Simulation summary

InCo4As3 in Imm2 by r²SCAN => Co–As nearest-neighbor distance 2.26 Å, Co–In nearest-neighbor distance 2.67 Å
SrMg2BiSb in P3m1 by r2SCAN+rVV10 => Mg–Sb nearest-neighbor distance 2.89 Å, Mg–Bi nearest-neighbor distance 2.91 Å, Sr–Sb nearest-neighbor distance 3.39 Å
BaZr3Se6 in P21/m by r2SCAN+rVV10 => Zr–Se nearest-neighbor distance 2.63 Å, Ba–Se nearest-neighbor distance 3.25 Å
Pt2RhTe6 in C2/m by r2SCAN+rVV10 => Rh–Te nearest-neighbor distance 2.64 Å, Pt–Te nearest-neighbor distance 2.68 Å
Ca2Pd4GaAl3 in P-4m2 by r²SCAN => Pd–Al nearest-neighbor distance 2.45 Å, Pd–Ga nearest-neighbor distance 2.53 Å, Ca–Pd nearest-neighbor distance 3.27 Å
CrScAs2 in R-3m by r²SCAN => Cr–As nearest-neighbor distance 2.57 Å, Sc–As nearest-neighbor distance 2.72 Å
Zn3PtY in P21/m by r²SCAN => Pt–Zn nearest-neighbor distance 2.57 Å, Zn–Zn nearest-neighbor distance 2.60 Å, Y–Pt nearest-neighbor distance 2.96 Å
CaHfGeO5 in C2/c by r²SCAN => Ge–O nearest-neighbor distance 1.75 Å, Hf–O nearest-neighbor distance 2.01 Å, Ca–O nearest-neighbor distance 2.24 Å